Computed values

Within DFT-PBE, Al7 As4 P3 (space group C2) ((001)-plane biaxial strain: +1%) is found to have a hole mass (harmonic mean over directions) of 0.279 m_e, an energy relative to the unstrained cell of 1.831 meV/atom and a mean in-plane stress, positive in tension of 1.337 GPa.